Simulation summary

Within harmonic transition-state theory on rev-vdW-DF2, the reaction Mo(NH)Br4* → Mo(HBr)NBr3* on Mo/N-terminated β-Mo2N(001) (remark: this method missed its lab check on barriers; no saddle was found on the path) is found to have a log10 of the forward rate coefficient in s⁻¹ at 200 °C of -2.2, a log10 of the forward rate coefficient in s⁻¹ at 300 °C of 0.8, a log10 of the forward rate coefficient in s⁻¹ at 400 °C of 3.0 and a log10 of the reverse rate constant in s⁻¹ at 300 °C of 10.5.
The Sr_Hf–F_O center in HfO2 (Pca21, #29) (lowest-energy configuration for each charge state) was studied in DD-r²SCAN (remark: not checked against measurements), where its V_rel (q = -3, E_F = VBM) equals 16.3 Å³, its ΔV_rel (q = -3, E_F = E_C) equals 10.8 Å³, its dΔE_f/dε for (001) in-plane biaxial strain (positive in tension), q = -3, ε_F = 0 at the VBM equals -234 meV/% and its ∂E_form/∂ε for [100] uniaxial loading with free lateral relaxation, tensile strain positive, charge -3, Fermi energy at the VBM equals -28 meV/%.
Within HSE06-D3(BJ) on r²SCAN+rVV10 geometries, 1L-PtS2 on polar 1L-CuGaP2Se6 (cells: √3×√3 on 1×1, rotation: 30°, strained to fit: polar layer, its dipole: toward PtS2, its contact side: with Cu) (remark: not checked against measurements; the polarity is only the starting one, as the polar layer doesn't keep both) is found to have a step in the planar-averaged electrostatic potential, upper vacuum minus lower of -0.267 V.
A Br atom (bonded to Ti of the surface; one of 2 alike) of reacted Br2 (split into 2 × Br (on Ti)) on bare, unpassivated (001) surface of the C54 polymorph of TiSi2 (at a coverage of 0.64/nm²) was studied in PBEsol ΔSCF on r²SCAN+rVV10 geometries (remark: not checked against measurements; the thin slab distorts; the surface is metastable, as it has a lower form; other products may be lower), where its Br 3d5/2 XPS BE shift (ref. Br bonded to Br in Br2 gas, adsorbate-free surface WF added) equals -5.10 eV.